First-principles data

crystal; space group; case; functional; remark; average transverse strain [%]
AlBN2; R3m; -0.5% uniaxial strain along [0001]; DFT (PBEsol); -; 0.084
ScInAlN₃; P3m1, trigonal; +2% strain applied along the [0001] axis; DFT (PBEsol); -; -0.340
Mg3Sb2; P-3m1; +2% uniaxial strain along [11-20]; DFT (r2SCAN); -; -0.597
AlBP₂; P3m1, trigonal; +3% strain applied along the [11̄00] axis; DFT (PBEsol); -; -0.482
LiScS₂; R3̄m, rhombohedral; +0.75% strain applied along the [11̄00] axis; DFT (PBEsol); -; -0.162
nickeline (NiAs); P6₃/mmc, hexagonal; +1.5% strain applied along the [0001] axis; DFT (PBEsol); -; -0.471
NaN₃; R3̄m, rhombohedral; +2% strain applied along the [0001] axis; DFT (r2SCAN); -; -0.768
ScCuS₂; P3m1, trigonal; -0.8% strain applied along the [0001] axis; DFT (PBEsol); -; 0.216
Sc₂InN₃; I4/mmm, tetragonal; +1.2% strain applied along the [001] axis; DFT (PBEsol); -; -0.285
AlB2-type MgB₂; P6/mmm, hexagonal; -0.8% strain applied along the [0001] axis; DFT (PBEsol); -; 0.045
K2PdBr4; P4/mmm; +3% uniaxial strain along [001]; DFT (r2SCAN); -; -0.533
NiAs-type SnCu; -; -2% strain applied along the [0001] axis; DFT (PBEsol); -; 0.515
NiAs-type ScTe; P63/mmc; -1.2% uniaxial strain along [0001]; DFT (PBEsol); -; 0.570
MgZn₂O₃; I4/mmm, tetragonal; -2.25% strain applied along the [001] axis; DFT (PBEsol); doubtful; 0.828
InGaN₂; R3m, rhombohedral; +1% strain applied along the [0001] axis; DFT (PBEsol); -; -0.236
B₂AsSb; R3m, rhombohedral; +1.5% strain applied along the [0001] axis; DFT (PBEsol); -; -0.176
ScInN₂; P4̄m2, tetragonal; +2.4% strain applied along the [001] axis; DFT (PBEsol); -; -0.940
Be; P6₃/mmc, hexagonal; -2.4% strain applied along the [0001] axis; DFT (PBEsol); -; 0.146
TiSiC₂; R3m, rhombohedral; +1% strain applied along the [11̄00] axis; DFT (PBEsol); -; -0.236
CaC₂-I; -; +1.5% strain applied along the [110] axis; DFT (r2SCAN); -; -0.181